Computed values

Bi2PbTe4 (I-4m2, #119) by GFN1-xTB (tight binding) → wavenumber of the lowest-lying optical phonon at the Brillouin zone centre (negative if imaginary) -93.91 cm⁻¹
ScAl2 (Fd-3m), on the lattice of ErAl2 by PBEsol → isotropic aggregate VP 6.816 km s⁻¹, polycrystalline transverse sound velocity 4.342 km s⁻¹, Debye temperature from elastic wave velocities 526.1 K